## Ti2Ga2O7 (No. 15)
derived from the study of a defect (r²SCAN, against HSE06's band edges), and from the study of self-trapping (r²SCAN, with the carrier's self-interaction removed) results
cost of replacing a hole by a proton: -1.86 eV

## orthorhombic scandium(III) molybdate, interstitial hydrogen atom
derived from the study of a defect (r²SCAN, against HSE06's band edges), and from the study of self-trapping (r²SCAN, with the carrier's self-interaction removed) results
cost of replacing a hole by a proton: -1.84 eV

## monoclinic AlGaO3
derived from the study of a defect (r²SCAN, against HSE06's band edges), and from the study of self-trapping (r²SCAN, with the carrier's self-interaction removed) results
cost of replacing a hole by a proton: -1.30 eV

## BaNb2O6 (barium metaniobate) (No. 147)
derived from the study of a defect (r²SCAN, against HSE06's band edges), and from the study of self-trapping (r²SCAN, with the carrier's self-interaction removed) results
cost of replacing a hole by a proton: -1.71 eV

## wolframite-type MgWO4 (P2/c)
derived from the study of a defect (r²SCAN, against HSE06's band edges), and from the study of self-trapping (r²SCAN, with the carrier's self-interaction removed) results
cost of replacing a hole by a proton: -1.87 eV

## LiGaZrSn2Ta2O13 (C2221)
derived from the study of a defect (r²SCAN, against HSE06's band edges), and from the study of self-trapping (r²SCAN, with the carrier's self-interaction removed) results
cost of replacing a hole by a proton: -1.65 eV

## high-temperature barium metasilicate, interstitial hydrogen atom
derived from the study of a defect (r²SCAN, against HSE06's band edges), and from the study of self-trapping (r²SCAN, with the carrier's self-interaction removed) results
cost of replacing a hole by a proton: -1.28 eV

## CaIn2O4 (Fd-3m)
derived from the study of a defect (r²SCAN, against HSE06's band edges), and from the study of self-trapping (r²SCAN, with the carrier's self-interaction removed) results
cost of replacing a hole by a proton: -1.17 eV

## La4V3O12(PO4) (P1)
derived from the study of a defect (r²SCAN, against HSE06's band edges), and from the study of self-trapping (r²SCAN, with the carrier's self-interaction removed) results
cost of replacing a hole by a proton: -1.40 eV